Simulation summary

Q: What does DFT (PBE) give for tetragonal Ba₄PtBi₂ (I-42d)?
A: The density is 6.79 g/cm³, the energy above competing phases is 52 meV/atom and the cohesive energy is 3.45 eV/atom.

Task: estimate the r2SCAN meta-GGA result for hexagonal NiPtSi (P-62m).
Answer: density 12.39 g/cm³, energy above competing phases 25 meV/atom, cohesive energy 5.62 eV/atom and states at Fermi level 0.23 per eV per atom

Task: estimate the r2SCAN+rVV10 result for rhombohedral VCl₃ (R-3).
Answer: density 2.92 g/cm³, energy above competing phases -53 meV/atom and cohesive energy 3.91 eV/atom
As measured, it has a density of 2.87 g/cm³ (X-ray density) and a cohesive energy of 3.76 eV per atom (heats of formation).

Q: What does r2SCAN meta-GGA give for orthorhombic CeRu₃Si₂ (Cccm)?
A: The density is 8.60 g/cm³, the energy above competing phases is 76 meV/atom, the cohesive energy is 6.08 eV/atom and the states at Fermi level is 1.08 per eV per atom.

Task: estimate the DFT (PBE) result for inverse perovskite Ba₃PbN.
Answer: density 6.06 g/cm³, energy above competing phases 35 meV/atom, cohesive energy 3.27 eV/atom and states at Fermi level 1.32 per eV per atom

Task: estimate the r2SCAN meta-GGA result for Fe3Co3Ge2 (P-4m2).
Answer: density 8.86 g/cm³, energy above competing phases 12 meV/atom, cohesive energy 4.65 eV/atom and states at Fermi level 0.30 per eV per atom

Task: estimate the r2SCAN+U result for monoclinic Li₅V₃O₈ (C2/c).
Answer: density 3.83 g/cm³ and energy above competing phases 32 meV/atom

Task: estimate the r2SCAN meta-GGA result for Sc4Hf3Os5 (P4/mmm).
Answer: density 12.47 g/cm³, energy above competing phases 14 meV/atom, cohesive energy 6.91 eV/atom and states at Fermi level 0.15 per eV per atom